| Formula | Symmetry | System | Functional | Remark | Result |
|---|---|---|---|---|---|
| zinc-blende AlAs | F-43m | interstitial Mg | r2SCAN | the guest may have taken a host atom's site | nearest-neighbor Mg-As distance (charge state 0) 2.40 Å |
| zinc blende GaAs | F4̄3m, no. 216 | Mgᵢ | HSE06 | - | nearest-neighbor Mg-As distance (charge state +2) 2.52 Å |
| CuAu-ordered Ga₀.₅Al₀.₅As | - | Mgᵢ, atomically ordered alloy | DD-RSH-CAM | the guest may have taken a host atom's site | nearest-neighbor Mg-As distance (charge state 0) 2.45 Å |